Calculated properties

When ordered Ba₀.₂₅Sr₀.₇₅Te₀.₅Se₀.₅ [P4/nmm] is calculated with DFT-HSE06, the computed Eg (direct) is 2.20 eV and the bandgap calculated with spin–orbit coupling (SOC) is 1.90 eV.
We ran DFT-HSE06 on Lu₂Si₃O₃N₄ [P4̄2₁m] and found that its computed energy gap is 3.91 eV.